First-principles data

Within r2SCAN, Ge1 Os1 Ru3 Si3(20-1) (P2_1) is found to have a surface energy of 2.2 J/m^2.

The (30-31) surface of TaPd3 (P63/mmc) was studied in r2SCAN, where its surface energy equals 2.0 J/m^2.

Si1 Zn1 Zr1(001) (Pnma) was studied in r2SCAN, where its surface energy equals 1.7 J/m^2.

Ga1 In3 Nb4 Pt4(100) (P-43m) was studied in PBEsol (remark: may be polar), where its surface energy equals 2.1 J/m^2.

Ga1 O12 Ti3 Tl9(100) (Pm) was studied in r2SCAN, where its surface energy equals 0.2 J/m^2.

Within r2SCAN, Heusler Fe2TiGe(311) (without spin polarization) is found to have a surface energy of 3.1 J/m^2.

Within r2SCAN, Ba1 Ca1 H4(100) (P2_1/m) is found to have a surface energy of 0.3 J/m^2.

Within r2SCAN, Ir2 Mn1(110) (Cmcm) is found to have a surface energy of 2.4 J/m^2.

Ag2 Au4 Pt3(100) (Cm) was studied in r2SCAN, where its surface energy equals 1.2 J/m^2.

Within r2SCAN, the (001) surface of MgPd4 (I4/m) is found to have a surface energy of 1.6 J/m^2.

Within r2SCAN, La4 Mg1 Ni1(511) (F-43m) (without spin polarization) is found to have a surface energy of 0.9 J/m^2.

The (320) surface of ZnSiP2 (Pca21) was studied in r2SCAN, where its surface energy equals 0.9 J/m^2.

The (010) face of Gd2Zr2O7 (gadolinium zirconate) (Cc) was studied in r2SCAN, where its surface energy equals 1.2 J/m^2.

Within r2SCAN, the (120) surface of Cu2ZnGeSe2S2 (Pmn21) is found to have a surface energy of 0.3 J/m^2.

Within r2SCAN+D4, S6 Sc2 Ta1(111) (C2/m) is found to have a surface energy of 0.3 J/m^2.

Within PBEsol, the (31-2) surface of La4YON4 (C2/m) is found to have a surface energy of 0.8 J/m^2.

C2 Ga2 Ta1 Ti2(0001) (P-3m1) was studied in r2SCAN, where its surface energy equals 1.2 J/m^2.

Within r2SCAN+rVV10, the (10-1) surface of Cs8Pb7HgBr24 (P-1) (remark: may be polar) is found to have a surface energy of 0.3 J/m^2.

Within r2SCAN, the (101) surface of YTaO4 (I41/amd) is found to have a surface energy of 0.9 J/m^2.

Cu1 Pt6 Te1(211) (Fm-3m) was studied in r2SCAN+rVV10, where its surface energy equals 1.1 J/m^2.

C1 Mn3 Sn1(100) (Pm-3m) was studied in r2SCAN, where its surface energy equals 1.2 J/m^2.

Within r2SCAN+rVV10, Ge10 Li1 Mo1 Se4 Te8(11-20) (P3m1) is found to have a surface energy of 0.5 J/m^2.

Within r2SCAN+rVV10, Ca1 Mg1 Te2(103) (I-42d) (remark: perhaps lowered by a distortion) is found to have a surface energy of 0.4 J/m^2.

Nb9 Ni2 S6(11-20) (P-62m) (without spin polarization) was studied in r2SCAN+rVV10, where its surface energy equals 1.6 J/m^2.